Computed values

La₃CuSiS₇ (space group P6₃), Cl at the S position (site 3 of 3), 1 of 28 replaced by GGA-PBEsol => computed largest eigenvalue gap in the neighborhood of the Fermi level 1.654 eV, computed E_LUMO − E_HOMO 0.000 eV
MgPb₂SSe₂ (space group Imm2) by GGA-PBEsol => atomic volume 24.9 Å³ per atom
hexagonal diamond elemental silicon(101̄1), slab thickness 13.2 Å, H-passivated by LDA => ionization potential 4.63 eV
HfPt₂S₃Se₃ (space group P3m1) by r2SCAN+rVV10 => computed largest eigenvalue gap in the neighborhood of the Fermi level 0.536 eV, computed E_LUMO − E_HOMO 0.536 eV